Computed values

DFT-r2SCAN predicts that Li<sub>5</sub>Pd<sub>2</sub> (space group Ibam) has a theoretical density of 3.86 g/cm³, an energy relative to competing phases of 70 meV per atom, a crystal binding energy relative to isolated atoms of 2.53 eV atom⁻¹ and a N(E<sub>F</sub>) of 0.28 per eV per atom.

DFT-HSE06 gives Pb<sub>3</sub>SiO<sub>5</sub> (space group P1) a calculated bandgap of 3.27 eV.

DFT-r2SCAN gives MnFeBeB (space group Pmn21) a magnetic moment per atom of 1.02 μ_B/atom.

DFT-r2SCAN gives HoAu<sub>2</sub> (space group I4/mmm) an E<sub>form</sub> of -0.95 eV atom⁻¹.